First-principles data

SevenNet-0 (machine-learned potential) gives a boron atom occupying a carbon lattice site (next to 3 Hf and 3 V) in Hf<sub>2</sub>VC<sub>3</sub> (hafnium vanadium carbide) in P-3m1, No. 164 (substitution level 1/12) a substitution energy of 0.24 eV.
DFT (r2SCAN) predicts that the (100) face of CsTlCu<sub>2</sub>Cl<sub>4</sub> (cesium thallium copper chloride) in I222, No. 23 (18.4-Å-thick slab) has a nearest-neighbor distance averaged over all atoms of 2.416 Å, a slab thickness between the outermost nuclei of 17.28 Å and a separation of the closest pair of atoms of 2.100 Å.